Computed values

Compound	Symmetry	Method	Refractive index n at 34° from [100] (λ = 589 nm)	Index of refraction for b-polarized light (589 nm)	Refractive index (589 nm, 18° from c)
F6 H2 Pb1	C2/c	r2SCAN+rVV10 shifted to the HSE06 gap	1.60	1.60	1.67